DFT results

glassy phosphosilicate network of composition Si32P4O74 with 0.125 P atoms per Si, one Kr atom, at one cell's lowest site, centred 2.78 Å from the nearest atom of the undisturbed glass, closest contact Kr to O 2.93 Å | r2SCAN on r2SCAN+rVV10 geometries (remark: not checked against measurements; the glass is a bond-switching model) | solution energy (from the free gas, negative if bound): 0.29 eV
interstitially incorporated Al in amorphous TeO2, charge +3, Fermi level at mid-gap, mean over cells' lowest sites | PBEsol on r2SCAN geometries (remark: not checked against measurements; a learned potential made the glass) | solution energy (against bulk Al): -5.07 eV | solution energy (against a free Al atom): -8.88 eV
interstitially incorporated Zn in amorphous CaMgSi2O6, charge +1, Fermi level at mid-gap, mean over cells' lowest sites | DD-PBE0 on r2SCAN geometries (remark: not checked against measurements; a learned potential made the glass) | solution energy (against a free Zn atom): -0.08 eV
vitreous Si2N2O, one He atom, at one cell's lowest site, centred 2.76 Å from the nearest atom of the undisturbed glass, closest contact He to N 2.78 Å | r2SCAN on r2SCAN+rVV10 geometries (remark: not checked against measurements; a learned potential made the glass) | solution energy (from the free gas, negative if bound): 0.06 eV
cubic RuTi (space group Pm-3m), one H atom captured by the Ru monovacancy, H next to 1 Ru and 4 Ti, including the vacancy's formation, H taken from H2 gas, removed Ru referred to the pure element | PBEsol on rescaled r2SCAN geometries (remark: not checked against measurements) | solution energy (without zero-point energy): 2.16 eV | solution energy (with zero-point energy from r2SCAN): 2.23 eV
low-k organosilicate glass (SiCOH) with a 1:1 CH3:Si ratio (Si22C22O33H66 supercell), one H2O molecule, at one cell's lowest site, centred 2.51 Å from the nearest atom of the undisturbed glass, closest contact H to O 2.07 Å | r2SCAN+rVV10 (remark: not checked against measurements; the glass is a bond-switching model) | solution energy (from the free gas, negative if bound): -0.58 eV | zero-point correction to the solution energy: 0.09 eV
an extra W atom in amorphous Ta2N, relaxed from the largest voids, mean over sites | PBEsol on r2SCAN geometries (remark: not checked against measurements; a learned potential made the glass; the glass settled further at some sites) | solution energy (against bulk W): 0.34 eV
HfN (space group Fm-3m), Si on N's site, rich limits set by the pure elements or spontaneous vacancies, ignoring other compounds | RPBE on r2SCAN geometries (remark: not checked against measurements) | solution energy (Hf-rich, Si from bulk Si): 2.44 eV | solution energy (N-rich, Si from bulk Si): 3.21 eV
tetragonal copper dialuminide (space group I4/mcm), palladium dopant on an aluminum site (Pd_Al) | optB86b-vdW on r2SCAN geometries (remark: not checked against measurements) | solution energy (against bulk Pd and bulk Al): -0.50 eV
tetragonal dimolybdenum nitride (space group I4_1/amd), cobalt dopant on a molybdenum site (Co_Mo) | RPBE on r2SCAN geometries (remark: not checked against measurements; the host's order may not be its lowest; the perfect host can distort, which makes this less sure; the ideal crystal is unstable in this method; may not be converged with the cell's size) | solution energy (against bulk Co and bulk Mo): 0.42 eV
interstitially incorporated W in amorphous TiSi, relaxed from the largest voids, mean over sites | RPBE on r2SCAN geometries (remark: not checked against measurements; a learned potential made the glass) | solution energy (against bulk W): 0.40 eV
vitreous Ta2O5, one H2 molecule, at one cell's lowest site, centred 2.59 Å from the nearest atom of the undisturbed glass, closest contact H to O 2.36 Å | r2SCAN on r2SCAN+rVV10 geometries (remark: not checked against measurements; a learned potential made the glass) | solution energy (from the free gas, negative if bound): 0.03 eV
vitreous SiO2, one HF molecule, at one cell's lowest site, centred 2.58 Å from the nearest atom of the undisturbed glass, closest contact H to O 1.67 Å | r2SCAN+rVV10 (remark: not checked against measurements; a learned potential made the glass) | solution energy (from the free gas, negative if bound): -0.48 eV | zero-point correction to the solution energy: 0.07 eV
hexagonal tungsten monocarbide (space group P-6m2), lithium dopant on a tungsten site (Li_W), rich limits set by the pure elements or spontaneous vacancies, ignoring other compounds | optB86b-vdW on r2SCAN geometries (remark: not checked against measurements) | solution energy (W-rich, Li from bulk Li): 4.24 eV | solution energy (C-rich, Li from bulk Li): 3.75 eV
tetragonal ditungsten nitride (space group I4_1/amd), aluminum dopant on a nitrogen site (Al_N) | RPBE on r2SCAN geometries (remark: not checked against measurements; the host's order may not be its lowest) | solution energy (against bulk Al and N2): 5.27 eV
trigonal divanadium nitride (space group P-31m), hydrogen interstitial (H_i), most stable site, H taken from H2 gas | PBEsol on rescaled r2SCAN geometries (remark: not checked against measurements) | solution energy (without zero-point energy): -0.28 eV | solution energy (with zero-point energy from r2SCAN): -0.24 eV
interstitial Tl in a-SiN:H with 20 at.% H, charge +3, Fermi level at mid-gap, mean over cells' lowest sites | HSE06 on r2SCAN geometries (remark: not checked against measurements; the glass is a bond-switching model; the guest binds to a flaw of the glass in some cells) | solution energy (against a free Tl atom): 2.02 eV
cubic platinum dialuminide (space group Fm-3m), one Cl atom captured by the Al monovacancy, Cl next to 4 Pt and 6 Al, including the vacancy's formation, Cl taken from HCl with release of H2, removed Al referred to the pure element | RPBE on rescaled r2SCAN geometries (remark: not checked against measurements) | solution energy (without zero-point energy): 3.17 eV | solution energy (with zero-point energy from r2SCAN): 3.15 eV
extra Sr atom in fluorosilicate glass (SiOF) with 7% F, charge +2, Fermi level at mid-gap, mean over cells' lowest sites | PBEsol on r2SCAN geometries (remark: not checked against measurements; the glass is a bond-switching model) | solution energy (against bulk Sr): -2.12 eV | solution energy (against a free Sr atom): -3.93 eV
tetragonal moly disilicide (space group I4/mmm), tin dopant on a molybdenum site (Sn_Mo) | r2SCAN (remark: not checked against measurements; may not be converged with the cell's size) | solution energy (against bulk Sn and bulk Mo): 6.41 eV
cubic scandium trialuminide (space group Pm-3m), boron interstitial (B_i), most stable site, B next to 4 Al and 2 Sc, B taken from α-rhombohedral B | r2SCAN+rVV10 on rescaled r2SCAN geometries (remark: not checked against measurements) | solution energy (without zero-point energy): 1.58 eV
TiSi (space group Pnma), B trapped at a vacancy of Ti, B next to 3 Si and 6 Ti, host Si displaced off the lattice sites, including the vacancy's formation, B taken from B2H6 with release of H2, removed Ti referred to the pure element | r2SCAN+rVV10 on rescaled r2SCAN geometries (remark: not checked against measurements) | solution energy (without zero-point energy): 3.76 eV | solution energy (with zero-point energy from r2SCAN): 3.41 eV
cubic elemental iron (space group Im-3m), N–vacancy complex, ferromagnetic, N next to 5 Fe, including the vacancy's formation, N taken from NH3 with release of H2 | r2SCAN on rescaled RPBE geometries (remark: not checked against measurements; this functional tends to overestimate metals' moments) | solution energy (without zero-point energy): 2.37 eV | solution energy (with zero-point energy from RPBE): 1.94 eV
cubic titanium mononitride (space group Fm-3m), one O atom captured by the N monovacancy, O next to 6 Ti, including the vacancy's formation, O taken from H2O with release of H2, removed N referred to the pure element | r2SCAN (remark: not checked against measurements) | solution energy (without zero-point energy): 0.87 eV | solution energy (with zero-point energy): 0.64 eV
cubic metallic rhodium (space group Fm-3m), F–vacancy complex, F next to 9 Rh, including the vacancy's formation, F taken from HF with release of H2 | r2SCAN+rVV10 on rescaled r2SCAN geometries (remark: not checked against measurements) | solution energy (without zero-point energy): 3.80 eV | solution energy (with zero-point energy from r2SCAN): 3.71 eV
amorphous carbon hydrogenated to 36 at.% H (model composition C96H54), one Kr atom, at one cell's lowest site, centred 2.34 Å from the nearest atom of the undisturbed glass, closest contact Kr to H 2.44 Å | rev-vdW-DF2 on r2SCAN+rVV10 geometries (remark: not checked against measurements; the glass is a bond-switching model) | solution energy (from the free gas, negative if bound): 0.63 eV
interstitial Zn in OH-containing a-SiO2 at one OH group per six Si, charge 0, mean over cells' lowest sites | DD-PBE0 on r2SCAN geometries (remark: not checked against measurements; the glass is a bond-switching model) | solution energy (against a free Zn atom): -0.63 eV
TiSi2 (space group Fddd), F trapped at a vacancy of Ti, F next to 1 Si and 1 Ti, including the vacancy's formation, F taken from F2 gas, removed Ti referred to the pure element | r2SCAN (remark: not checked against measurements) | solution energy (without zero-point energy): 2.19 eV | solution energy (with zero-point energy): 2.22 eV
orthorhombic nickel monosilicide (space group Pnma), one F atom captured by the Ni monovacancy, F next to 2 Si, including the vacancy's formation, F taken from F2 gas, removed Ni referred to the pure element | r2SCAN (remark: not checked against measurements) | solution energy (without zero-point energy): 0.78 eV | solution energy (with zero-point energy): 0.80 eV
tetragonal titanium trialuminide (space group I4/mmm), boron interstitial (B_i), most stable site, B taken from α-rhombohedral B | RPBE on rescaled r2SCAN geometries (remark: not checked against measurements) | solution energy (without zero-point energy): 0.91 eV
hexagonal cobalt metal (space group P6_3/mmc), H–vacancy complex, ferromagnetic, H next to 5 Co, including the vacancy's formation, H taken from H2 gas | r2SCAN on rescaled RPBE geometries (remark: not checked against measurements; this functional tends to overestimate metals' moments) | solution energy (without zero-point energy): 1.76 eV | solution energy (with zero-point energy from RPBE): 1.77 eV
an extra Mo atom in amorphous Zn2SiO4, charge +1, Fermi level at mid-gap, mean over cells' lowest sites | PBEsol on r2SCAN geometries (remark: not checked against measurements; a learned potential made the glass; an electronic state is unsure) | solution energy (against bulk Mo): 1.37 eV | solution energy (against a free Mo atom): -5.75 eV